According to DFT-r2SCAN, polar o-Hf0.5Zr0.5O2 with 6.25% of the cations replaced by Y and 1.56% of the O sites left vacant as compensation ((001) film at -2% biaxial strain, one quasi-random Hf15Zr15Y2O63 cell, uniform polarization reversal with the polar and spacer layers swapping roles) (remark: not checked against measurements) has a transition-state energy for polarization switching, relative to the initial polar state of 52.8 meV per formula unit, a reaction energy of polarization switching, E_final − E_initial, without dopant rearrangement of 23.1 meV per formula unit and a spontaneous polarisation along c, taken as half the switched charge of 52.9 μC/cm².

At the DFT-PBEsol level, polar o-Hf0.5Zr0.5O2 with 6.25% of the cations replaced by Gd and 1.56% of the O sites left vacant as compensation ((111) film at -1% biaxial strain, one quasi-random Hf15Zr15Gd2O63 cell, lowest unconstrained path found for polarization reversal in 32 formula units) (remark: not checked against measurements) shows a transition-state energy for polarization switching, relative to the initial polar state of 40.0 meV per formula unit.

At the r2SCAN+rVV10 level, polar orthorhombic ZrO2 (space group 29) with a cation-site Ti fraction of 6.25% ((001) film at -1% biaxial strain, one quasi-random Zr30Ti2O64 cell, uniform polarization reversal through the tetragonal structure) (remark: not checked against measurements) shows a transition-state energy for polarization switching, relative to the initial polar state of 43.3 meV per formula unit, a reaction energy of polarization switching, E_final − E_initial, without dopant rearrangement of 2.6 meV per formula unit and a spontaneous polarisation along c, taken as half the switched charge of 57.3 μC/cm².

At the DFT (LDA) level, wurtzite AlN with Er on 8.33% of the cation sites (stress-free, one quasi-random Al44Er4N48 cell, uniform polarization reversal through the layered hexagonal structure) (remark: not checked against measurements) shows a transition-state energy for polarization switching, relative to the initial polar state of 176.6 meV per formula unit, a reaction energy of polarization switching, E_final − E_initial, without dopant rearrangement of 0.4 meV per formula unit and a spontaneous polarisation along c, taken as half the switched charge of 128.4 μC/cm².

According to DFT-r2SCAN, yttrium- and scandium-doped Pca2_1 ZrO2 with the two dopants on 3.12% and 3.12% of the cation sites respectively and 1.56% of the O sites vacant for charge compensation (stress-free, one quasi-random Zr30YScO63 cell, uniform polarization reversal with oxygen crossing the cation planes, through Pbcm) (remark: not checked against measurements) has a transition-state energy for polarization switching, relative to the initial polar state of 143.9 meV per formula unit, a reaction energy of polarization switching, E_final − E_initial, without dopant rearrangement of 2.3 meV per formula unit and a spontaneous polarisation along c, taken as half the switched charge of 67.5 μC/cm².

According to DFT-PBEsol, polar orthorhombic HfO2 (space group Pca2₁) ((011) film at -2% biaxial strain, uniform polarization reversal through the tetragonal structure) (remark: not checked against measurements) has a transition-state energy for polarization switching, relative to the initial polar state of 70.6 meV per formula unit and a spontaneous polarisation along c, taken as half the switched charge of 58.4 μC/cm².

According to DFT-r2SCAN, Pca2₁ ZrO2 with Ce on 6.25% of cation sites, the dopants filling neighbouring cation planes one after another along b (stress-free, Zr30Ce2O64 cell, uniform polarization reversal with oxygen crossing the cation planes, through Pbcm) (remark: not checked against measurements) has a transition-state energy for polarization switching, relative to the initial polar state of 144.5 meV per formula unit, a reaction energy of polarization switching, E_final − E_initial, without dopant rearrangement of -0.1 meV per formula unit and a spontaneous polarisation along c, taken as half the switched charge of 69.3 μC/cm².

At the r2SCAN+rVV10 level, polar o-HfO2 with 6.25% of the cations replaced by Ba and 3.12% of the O sites left vacant as compensation (stress-free, one quasi-random Hf30Ba2O62 cell, uniform polarization reversal with oxygen crossing the cation planes, through Pbcm) (remark: not checked against measurements) shows a transition-state energy for polarization switching, relative to the initial polar state of 139.2 meV per formula unit, a reaction energy of polarization switching, E_final − E_initial, without dopant rearrangement of 0.0 meV per formula unit and a spontaneous polarisation along c, taken as half the switched charge of 61.2 μC/cm².

According to DFT-PBEsol, Be/Si co-substituted wurtzite AlN with cation-site fractions of 12.5% Be and 12.5% Si (stress-free, one quasi-random Al36Be6Si6N48 cell, uniform polarization reversal through the layered hexagonal structure) (remark: not checked against measurements) has a transition-state energy for polarization switching, relative to the initial polar state of 232.9 meV per formula unit, a reaction energy of polarization switching, E_final − E_initial, without dopant rearrangement of 0.5 meV per formula unit and a spontaneous polarisation along c, taken as half the switched charge of 139.0 μC/cm².

According to DFT (LDA), Na/Al co-substituted wurtzite ZnO with cation-site fractions of 16.7% Na and 16.7% Al (stress-free, one quasi-random Zn32Na8Al8O48 cell, uniform polarization reversal through the layered hexagonal structure) (remark: not checked against measurements) has a transition-state energy for polarization switching, relative to the initial polar state of 64.0 meV per formula unit, a reaction energy of polarization switching, E_final − E_initial, without dopant rearrangement of -4.3 meV per formula unit and a spontaneous polarisation along c, taken as half the switched charge of 85.1 μC/cm².

According to DFT-r2SCAN, polar o-HfO2 with 12.5% of the cations replaced by Nd and 3.12% of the O sites left vacant as compensation (stress-free, one quasi-random Hf28Nd4O62 cell, lowest unconstrained path found for polarization reversal in 32 formula units) (remark: not checked against measurements; the polar phase is strongly distorted) has a transition-state energy for polarization switching, relative to the initial polar state of 64.7 meV per formula unit.

According to DFT-PBEsol, wurtzite ZnO containing 66.7 at.% magnesium relative to total cations ((0001) film at -3% biaxial strain, one quasi-random Mg32Zn16O48 cell, uniform polarization reversal through the layered hexagonal structure) (remark: not checked against measurements) has a transition-state energy for polarization switching, relative to the initial polar state of 216.3 meV per formula unit and a reaction energy of polarization switching, E_final − E_initial, without dopant rearrangement of -0.3 meV per formula unit.

At the DFT-r2SCAN level, polar o-Hf0.5Zr0.5O2 with 6.25% of the cations replaced by Mg and 3.12% of the O sites left vacant as compensation (stress-free, one quasi-random Hf15Zr15Mg2O62 cell, uniform polarization reversal with the polar and spacer layers swapping roles) (remark: not checked against measurements) shows a transition-state energy for polarization switching, relative to the initial polar state of 51.2 meV per formula unit, a reaction energy of polarization switching, E_final − E_initial, without dopant rearrangement of 36.8 meV per formula unit and a spontaneous polarisation along c, taken as half the switched charge of 43.5 μC/cm².

According to DFT (LDA), polar orthorhombic (Pca21) Hf0.5Zr0.5O2 with Ge on 6.25% of the cation sites ((111) film at +2% biaxial strain, one quasi-random Hf15Zr15Ge2O64 cell, uniform polarization reversal with oxygen crossing the cation planes, through Pbcm) (remark: not checked against measurements) has a transition-state energy for polarization switching, relative to the initial polar state of 186.2 meV per formula unit, a reaction energy of polarization switching, E_final − E_initial, without dopant rearrangement of 9.0 meV per formula unit and a spontaneous polarisation along c, taken as half the switched charge of 79.7 μC/cm².

At the DFT-r2SCAN level, wurtzite AlN with Mg on 12.5% of the cation sites and Si on 12.5% of the cation sites (stress-free, one quasi-random Al36Mg6Si6N48 cell, lowest unconstrained path found for polarization reversal in 48 formula units) (remark: not checked against measurements) shows a transition-state energy for polarization switching, relative to the initial polar state of 75.1 meV per formula unit.

According to DFT-PBEsol, Ca/Si co-substituted wurtzite GaN with cation-site fractions of 12.5% Ca and 12.5% Si (stress-free, one quasi-random Ga36Ca6Si6N48 cell, uniform polarization reversal through the layered hexagonal structure) (remark: not checked against measurements) has a transition-state energy for polarization switching, relative to the initial polar state of 379.4 meV per formula unit, a reaction energy of polarization switching, E_final − E_initial, without dopant rearrangement of -3.8 meV per formula unit and a spontaneous polarisation along c, taken as half the switched charge of 129.5 μC/cm².

According to r2SCAN+rVV10, Mg/Nb co-substituted wurtzite GaN with cation-site fractions of 16.7% Mg and 8.33% Nb (stress-free, one quasi-random Ga36Mg8Nb4N48 cell, lowest unconstrained path found for polarization reversal in 48 formula units) (remark: not checked against measurements) has a transition-state energy for polarization switching, relative to the initial polar state of 100.5 meV per formula unit.

At the DFT-r2SCAN level, polar o-ZrO2 with 12.5% of the cations replaced by Cr and 3.12% of the O sites left vacant as compensation (stress-free, one quasi-random Zr28Cr4O62 cell, uniform polarization reversal through the tetragonal structure) (remark: not checked against measurements; the tetragonal structure is distorted) shows a transition-state energy for polarization switching, relative to the initial polar state of 80.5 meV per formula unit, a reaction energy of polarization switching, E_final − E_initial, without dopant rearrangement of 34.0 meV per formula unit and a spontaneous polarisation along c, taken as half the switched charge of 36.2 μC/cm².

According to DFT-PBEsol, wurtzite AlN containing 16.7 at.% lanthanum relative to total cations (stress-free, one quasi-random Al40La8N48 cell, lowest unconstrained path found for polarization reversal in 48 formula units) (remark: not checked against measurements) has a transition-state energy for polarization switching, relative to the initial polar state of 44.5 meV per formula unit.

According to DFT (LDA), wurtzite Al0.83Sc0.17N containing 12.5 at.% indium relative to total cations (stress-free, one quasi-random Al34Sc8In6N48 cell, uniform polarization reversal through the layered hexagonal structure) (remark: not checked against measurements) has a transition-state energy for polarization switching, relative to the initial polar state of 158.2 meV per formula unit, a reaction energy of polarization switching, E_final − E_initial, without dopant rearrangement of 2.7 meV per formula unit and a spontaneous polarisation along c, taken as half the switched charge of 122.8 μC/cm².

According to DFT-PBEsol, wurtzite GaN with Er on 25% of the cation sites (stress-free, one quasi-random Ga36Er12N48 cell, lowest unconstrained path found for polarization reversal in 48 formula units) (remark: not checked against measurements) has a transition-state energy for polarization switching, relative to the initial polar state of 89.2 meV per formula unit.

At the DFT-PBEsol level, polar orthorhombic (Pca21) HfO2 with La on 6.25% of the cation sites, Sc on 6.25% of the cation sites and compensating vacancies on 3.12% of the O sites (stress-free, one quasi-random Hf28La2Sc2O62 cell, uniform polarization reversal through the tetragonal structure) (remark: not checked against measurements; the tetragonal structure is no minimum here, so the path may pass by others) shows a transition-state energy for polarization switching, relative to the initial polar state of 65.0 meV per formula unit, a reaction energy of polarization switching, E_final − E_initial, without dopant rearrangement of 37.3 meV per formula unit and a spontaneous polarisation along c, taken as half the switched charge of 45.0 μC/cm².

According to DFT-PBEsol, polar orthorhombic (Pca21) ZrO2 with Ni on 6.25% of the cation sites and compensating vacancies on 3.12% of the O sites (stress-free, one quasi-random Zr30Ni2O62 cell, uniform polarization reversal with the polar and spacer layers swapping roles) (remark: not checked against measurements) has a transition-state energy for polarization switching, relative to the initial polar state of 28.2 meV per formula unit, a reaction energy of polarization switching, E_final − E_initial, without dopant rearrangement of 19.9 meV per formula unit and a spontaneous polarisation along c, taken as half the switched charge of 43.2 μC/cm².

At the DFT-r2SCAN level, wurtzite AlN containing 33.3 at.% lutetium relative to total cations ((0001) film at -2% biaxial strain, one quasi-random Al32Lu16N48 cell, lowest unconstrained path found for polarization reversal in 48 formula units) (remark: not checked against measurements) shows a transition-state energy for polarization switching, relative to the initial polar state of 45.7 meV per formula unit.